{"formula": "MgHfO3", "sg": "R-3", "xc": "HSE06", "ε(0)": 13.8}
{"formula": "Mn3Nb6O11", "sg": "P-3m1", "xc": "r²SCAN+U, with HSE06's ε∞", "ε(0)": 14.0}